Relaxed structures from a DFT study of these cases:
- bulk wurtzite Al0.67Sc0.33N; ordered alloy with zigzag chains of the rarer cation, stress-free
- bulk rock-salt TiN; stress-free
- a shorted capacitor of wurtzite Al0.67Sc0.33N (0001) between Ti-ended TiN(111) electrodes; 8 cation planes thick, ordered alloy with zigzag chains of the rarer cation, rock-salt TiN strained to fit the film, abrupt single-domain model

They can include metastable forms, forms that only their symmetry keeps from distorting, and reference structures, such as a clean host or a free molecule. Many lattices were held, and may come from another functional. Learned potentials proposed many of the starting structures, and made any amorphous part.

A periodic stack of film and electrode (16 Al, 35 N, 1 O, 8 Sc and 16 Ti atoms), relaxed in r2SCAN+rVV10 with its third lattice vector free:
76
Lattice="5.6364 0 0 -2.8182 4.9051 0 -1.3668 2.4721 29.9764" pbc="T T T"
N 2.954 1.845 1.765
N 0.138 3.064 1.767
N 2.668 4.906 2.106
Sc -0.842 4.907 2.237
Al -0.938 1.695 2.452
Al 1.881 3.213 2.453
N -1.021 1.804 4.309
N 1.797 3.102 4.309
N -0.755 4.906 4.435
Sc 2.786 4.906 4.749
Al 2.844 1.668 4.909
Al 0.025 3.238 4.908
N 2.913 1.775 6.783
N 0.094 3.13 6.782
N 2.688 4.905 6.928
Sc -0.876 4.905 7.297
Al -0.937 1.671 7.365
Al 1.88 3.233 7.366
N 4.625 1.771 9.249
N 1.807 3.132 9.249
N -0.793 4.904 9.452
Al 2.843 1.681 9.846
Al 0.025 3.221 9.847
Sc 2.762 4.904 9.8
N 2.923 1.781 11.723
N 0.105 3.121 11.723
N 2.693 4.904 11.976
Al -0.944 1.697 12.344
Al 1.875 3.206 12.344
Sc -0.837 4.904 12.265
N 4.606 1.796 14.215
N 1.788 3.107 14.216
N -0.778 4.904 14.434
Sc 2.751 4.904 14.643
Al 2.841 1.69 14.866
Al 0.023 3.213 14.866
N 2.93 1.811 16.738
N 0.11 3.092 16.738
O 2.575 4.904 16.715
Sc -0.897 4.905 17.305
Al 1.869 3.234 17.448
Al 4.687 1.67 17.456
Ti 0.377 2.473 19.949
Ti 3.189 2.445 19.952
Ti 1.799 4.904 19.968
Ti -1.036 4.907 20.079
N -1.039 3.263 21.184
N 1.789 3.274 21.177
N -2.449 5.743 21.183
N 0.385 5.726 21.188
Ti 0.379 4.087 22.428
Ti 3.188 4.093 22.43
Ti 1.785 6.55 22.423
Ti -1.035 6.556 22.423
N 0.373 2.46 23.708
N 3.192 2.459 23.722
N -1.036 4.913 23.712
N 1.78 4.91 23.722
Ti -1.029 3.274 25.012
Ti 1.772 3.266 25.014
Ti -2.445 5.739 25.01
Ti 0.366 5.724 25.002
N 3.182 4.097 26.219
N 1.779 6.577 26.238
N 0.388 4.089 26.266
N -1.051 6.535 26.259
Ti 3.177 2.469 27.416
Ti -1.045 4.886 27.425
Ti 1.793 4.977 27.428
Ti 0.382 2.461 27.498
N 3.169 4.253 29.083
N 0.345 5.591 29.058
N 0.602 2.472 29.729
Sc 4.166 2.472 29.912
Al 1.419 4.137 29.893
Al -1.406 5.707 29.896

A periodic stack of film and electrode (16 Al, 35 N, 1 O, 8 Sc and 16 Ti atoms), relaxed in r2SCAN+rVV10 with its third lattice vector free:
76
Lattice="5.6364 0 0 -2.8182 4.9051 0 0.1231 0.0322 30.0291" pbc="T T T"
N 0.117 3.098 1.742
N 2.935 1.823 1.759
N 5.513 0.006 2.061
Sc 1.977 0.006 2.335
Al -0.934 1.695 2.431
Al 1.879 3.226 2.433
N 4.609 1.807 4.291
N 1.788 3.114 4.292
N 2.052 0.007 4.46
Sc 5.584 0.008 4.804
Al 2.839 1.687 4.929
Al 0.02 3.233 4.931
N 2.909 1.788 6.794
N 0.091 3.132 6.796
N 5.495 0.007 6.941
Sc 1.94 0.008 7.344
Al 4.691 1.681 7.413
Al 1.873 3.238 7.413
N 4.618 1.781 9.286
N 1.8 3.137 9.285
N -0.795 4.911 9.467
Al 2.836 1.687 9.909
Al 0.018 3.23 9.908
Sc 2.759 4.911 9.864
N 2.913 1.787 11.778
N 0.095 3.132 11.778
N 2.684 4.912 11.993
Al 4.688 1.698 12.415
Al 1.869 3.221 12.416
Sc -0.855 4.912 12.357
N 4.605 1.805 14.281
N 1.786 3.114 14.282
N -0.773 4.912 14.489
Sc 2.75 4.912 14.799
Al 2.839 1.695 14.93
Al 0.02 3.224 14.93
N 2.911 1.813 16.808
N 0.092 3.107 16.809
N 2.618 4.914 16.876
Al 4.69 1.658 17.421
Al 1.873 3.263 17.417
Sc -0.914 4.913 17.369
Ti 1.957 4.911 19.932
Ti 3.313 2.444 19.974
Ti 0.505 2.485 19.974
Ti -0.89 4.915 20.14
N 0.505 0.843 21.202
N 3.357 0.829 21.203
N -0.904 3.267 21.207
N 1.922 3.286 21.192
Ti 4.743 1.649 22.44
Ti 1.926 1.655 22.445
Ti 0.521 4.1 22.443
Ti 3.328 4.103 22.444
N 0.516 2.469 23.739
N 3.332 2.467 23.742
N -0.894 4.923 23.724
N 1.925 4.92 23.744
Ti 0.522 0.835 25.034
Ti 3.327 0.826 25.032
Ti -0.893 3.294 25.03
Ti 1.919 3.281 25.018
N 1.942 1.65 26.281
N 4.732 1.651 26.254
N 0.503 4.088 26.268
N 3.33 4.13 26.253
Ti 1.905 4.92 27.447
Ti 0.51 2.435 27.464
Ti 3.346 2.533 27.47
Ti -0.889 4.919 27.478
N 4.697 1.76 29.18
N 1.88 3.179 29.151
O 2.199 0.048 29.862
Al 2.949 1.719 29.935
Al 0.113 3.26 29.91
Sc 2.913 4.933 29.916
